{"compound": "orthorhombic Mg2Ag3Ga2", "space_group": "No. 71", "method": "DFT (r2SCAN)", "Ag 4d electron count per atom (filled states)": 9.8, "EF-referenced center of mass of the occupied Ag 4d partial DOS [eV]": -5.34, "Ga 4s electron count per atom (filled states)": 1.4, "EF-referenced center of mass of the occupied Ga 4s partial DOS [eV]": -6.40, "Ga 4p electron count per atom (filled states)": 2.7, "EF-referenced center of mass of the occupied Ga 4p partial DOS [eV]": -3.22}
{"compound": "LiPtF6", "space_group": "R-3", "method": "hybrid DFT (HSE06)", "magnitude of the largest Pt magnetic moment within atomic spheres [μ_B]": 0.44}
{"compound": "La3AuSnS7", "space_group": "P63", "method": "DFT (r2SCAN)", "elastic modulus c11 [GPa]": 108, "elastic modulus c12 [GPa]": 36.9, "elastic modulus c13 [GPa]": 46.8, "elastic modulus c33 [GPa]": 83.7, "elastic modulus c44 [GPa]": 32.4}
{"compound": "rhombohedral CsPd2S3", "space_group": "No. 166", "method": "hybrid DFT (HSE06)", "theoretical minimum vertical gap between the valence and conduction bands [eV]": 1.81, "theoretical SOC-corrected band gap [eV]": 1.76}